Simulation summary

| formula | symmetry | system | functional | remark | result |
|---|---|---|---|---|---|
| NiRuS₄ | P2₁/c | H in an interstitial position (Hᵢ) | DFT (r2SCAN) | - | binding energy of a single interstitial H atom -1.24 eV; change in cell volume induced by one extra hydrogen atom 5.8 Å^3; change in total magnetic moment of the cell on adding one H atom 1 Bohr magnetons |
| (1 1 2)-oriented TiPt₂Cu surface | I4/mmm | - | DFT (r2SCAN) | - | surface energy per unit area 2.0 J/m2 |
| CrAsO4 | I41md | - | r²SCAN+U | - | V/N 10 Å³/atom |
| Ca7CuPd8Te8O48 | P-1 | - | r²SCANh | the magnetic order is undecided | maximum local magnetic moment 0.80 Bohr magnetons; saturation magnetic polarisation Js 0.01 T |
| langasite-type La₃Ga₅ZrO₁₄ | - | - | hybrid DFT (HSE06) | - | calculated E_gap 5.6 eV |
| orthorhombic FeGaO₃ | Pna2₁ | - | HSE06 (on a learned potential's structures, which DFT didn't relax again where its forces were small, with any size correction from that potential's own relaxations, and in HSE06's lattice) | here with no correction for the supercell's size | HSE06 migration barrier of interstitial Cu along the lowest-energy path 0.343 eV |
| AgGa₂AsSe₂ | I4̄m2 | neutral vacant Ga site (Va(Ga)), Ga-rich | r²SCAN+rVV10 | - | formation enthalpy 2.8 eV |
| Yb₃AlO | Pm3̄m | - | DFT (r2SCAN) | - | V/N 21 Å³/atom |